| formula | case | theory | remark | result |
|---|---|---|---|---|
| decomposition of surface-bound CH₃CH₂I to surface-bound CH₂CH₂I and H on Mo(110) with 4.5 coadsorbed N(CH₃)₂ per nm² | simulation cell of 1.12 nm² in the surface plane | optB88-vdW//rev-vdW-DF2 | the same calculation in rev-vdW-DF2 missed its lab check on clean surfaces' barriers; the layer rearranges into a higher form than its reference, and a lower one may exist; a lower path, on which other bonds change too, may exist; a reactant or product has no intact minimum | saddle-point energy with respect to the gaseous reactant 0.34 eV |
| interstitial H near the interface of SiO2 on GaN(1-100) | 2.1 Å into the amorphous SiO2 from interface 1, bonded to 1 O at charge +1, bonded to 1 Ga at charge -1 | r2SCAN | one site in one model; one charge is only metastable; its depth differs with its charge; the same calculation in HSE06 missed its lab check | +1/-1 trap level above the GaN valence band edge 2.82 eV |